We ran DFT-HSE06 on ZnPd5As (P4/mmm, No. 123) and found that its elastic constant C33 is 208.3 GPa, its elastic constant C44 is 68.04 GPa, its Hill-averaged Poisson ratio is 0.338, its polycrystalline P-wave velocity is 4.762 km s⁻¹, its transverse wave speed cT in a polycrystalline solid is 2.354 km s⁻¹ and its elastic-constant Debye temperature TD is 316.4 K.
When CaIr2SiGe (I4mm) is calculated with DFT-HSE06, the elastic constant C33 is 212.6 GPa, the elastic constant C44 is 79.54 GPa, the Hill-averaged Poisson ratio is 0.233, the polycrystalline P-wave velocity is 5.115 km s⁻¹, the transverse wave speed cT in a polycrystalline solid is 3.019 km s⁻¹ and the elastic-constant Debye temperature TD is 385.9 K.
We ran DFT-PBEsol on Ca2Pt3Sb (R-3m, No. 166) and found that its elastic constant C33 is 221.3 GPa, its elastic constant C44 is 42.09 GPa, its ħω_p (directional average) is 5.071 eV, its intraband plasma frequency ωp (E ∥ ab) is 3.917 eV, its c-axis Drude plasma frequency is 6.815 eV and its ⟨ρλ⟩ (orientational average) is 14.74 10⁻¹⁶ Ω m².
When ordered Zr0.5Ti0.5Cu2In (P4/mmm, No. 123) is calculated with DFT-HSE06, the elastic constant C33 is 169.7 GPa, the elastic constant C44 is 87.37 GPa, the Hill-averaged Poisson ratio is 0.284, the polycrystalline P-wave velocity is 5.034 km s⁻¹, the transverse wave speed cT in a polycrystalline solid is 2.764 km s⁻¹ and the elastic-constant Debye temperature TD is 365.8 K.
When ZrWS3Te (P3m1, No. 156) is calculated with optB88-vdW, the elastic constant C33 is 48.00 GPa, the elastic constant C44 is 8.84 GPa and the Hill-averaged Poisson ratio is 0.286.
We ran DFT-HSE06 on ordered Hf0.5Zr1.5Zn (P4mm, No. 99) and found that its elastic constant C33 is 144.3 GPa, its elastic constant C44 is 102.5 GPa, its Hill-averaged Poisson ratio is 0.261, its polycrystalline P-wave velocity is 4.867 km s⁻¹, its transverse wave speed cT in a polycrystalline solid is 2.769 km s⁻¹ and its elastic-constant Debye temperature TD is 335.3 K.
We ran DFT-HSE06 on Ag2Si (R-3m, No. 166) and found that its elastic constant C33 is 150.4 GPa, its elastic constant C44 is 22.66 GPa, its Hill-averaged Poisson ratio is 0.339, its polycrystalline P-wave velocity is 4.075 km s⁻¹, its transverse wave speed cT in a polycrystalline solid is 2.012 km s⁻¹ and its elastic-constant Debye temperature TD is 258.5 K.
We ran DFT-PBEsol on MgLaZnIn2 (I-4m2, No. 119) and found that its elastic constant C33 is 95.41 GPa, its elastic constant C44 is 38.67 GPa, its ħω_p (directional average) is 3.599 eV, its intraband plasma frequency ωp (E ∥ ab) is 3.947 eV, its c-axis Drude plasma frequency is 2.773 eV and its ⟨ρλ⟩ (orientational average) is 25.65 10⁻¹⁶ Ω m².
We ran rVV10 on HgSnGaF6 (P3, No. 143) and found that its elastic constant C33 is 30.01 GPa, its elastic constant C44 is 11.87 GPa, its Hill-averaged Poisson ratio is 0.315, its polycrystalline P-wave velocity is 2.678 km s⁻¹, its transverse wave speed cT in a polycrystalline solid is 1.393 km s⁻¹ and its elastic-constant Debye temperature TD is 189.2 K.
We ran DFT-PBEsol on Ta2W2Al (I4/mmm, No. 139) and found that its elastic constant C33 is 338.4 GPa, its elastic constant C44 is 101.4 GPa, its Hill-averaged Poisson ratio is 0.321, its polycrystalline P-wave velocity is 4.699 km s⁻¹, its transverse wave speed cT in a polycrystalline solid is 2.410 km s⁻¹ and its elastic-constant Debye temperature TD is 316.7 K.
When CaYPd4In2 (P-6m2, No. 187) is calculated with DFT-PBEsol, the elastic constant C33 is 120.1 GPa, the elastic constant C44 is 30.15 GPa, the Hill-averaged Poisson ratio is 0.338, the polycrystalline P-wave velocity is 4.098 km s⁻¹, the transverse wave speed cT in a polycrystalline solid is 2.026 km s⁻¹ and the elastic-constant Debye temperature TD is 249.9 K.
When Ti3Ta3Al2C4 (P3m1, No. 156) is calculated with DFT-PBEsol, the elastic constant C33 is 347.9 GPa, the elastic constant C44 is 160.4 GPa, the Hill-averaged Poisson ratio is 0.210, the polycrystalline P-wave velocity is 6.763 km s⁻¹, the transverse wave speed cT in a polycrystalline solid is 4.098 km s⁻¹ and the elastic-constant Debye temperature TD is 578.8 K.
We ran DFT-PBEsol on Zr2TiNbN4 (I4/mmm, No. 139) and found that its elastic constant C33 is 625.7 GPa, its elastic constant C44 is 125.8 GPa, its Hill-averaged Poisson ratio is 0.257, its polycrystalline P-wave velocity is 8.422 km s⁻¹, its transverse wave speed cT in a polycrystalline solid is 4.816 km s⁻¹ and its elastic-constant Debye temperature TD is 718.4 K.
We ran DFT-HSE06 on SrRuP (P4/nmm, No. 129) and found that its elastic constant C33 is 41.45 GPa, its elastic constant C44 is 13.63 GPa, its Hill-averaged Poisson ratio is 0.210, its polycrystalline P-wave velocity is 4.247 km s⁻¹, its transverse wave speed cT in a polycrystalline solid is 2.574 km s⁻¹ and its elastic-constant Debye temperature TD is 292.4 K.
We ran DFT-HSE06 on BaLa (P-3m1, No. 164) and found that its elastic constant C33 is 33.19 GPa, its elastic constant C44 is 4.59 GPa, its Hill-averaged Poisson ratio is 0.292, its polycrystalline P-wave velocity is 2.310 km s⁻¹, its transverse wave speed cT in a polycrystalline solid is 1.252 km s⁻¹ and its elastic-constant Debye temperature TD is 112.8 K.
We ran DFT-PBEsol on RbSrRhF6 (P312, No. 149) and found that its elastic constant C33 is 56.69 GPa, its elastic constant C44 is 26.95 GPa, its Hill-averaged Poisson ratio is 0.347, its polycrystalline P-wave velocity is 4.280 km s⁻¹, its transverse wave speed cT in a polycrystalline solid is 2.070 km s⁻¹ and its elastic-constant Debye temperature TD is 269.2 K.